Calculated properties

HfO2 (hafnium oxide) (#29), titanium substituting for hafnium (Ti_Hf), charge -2, spin 1, about C1 symmetry, nucleus: Hf with 7 O at 2.06 to 2.28 Å, 3.51 Å from the atom with the most spin by r2SCAN on HSE06 geometries (remark: hardly checked against measurements for such a metal; the electron may be partly the host's own; the isotropic part lacks core polarization) -> Hf-177 isotropic HFCC 2.54 MHz, dipolar ¹⁷⁷Hf hyperfine coupling constant T (A∥ = a_iso + 2T) 0.13 MHz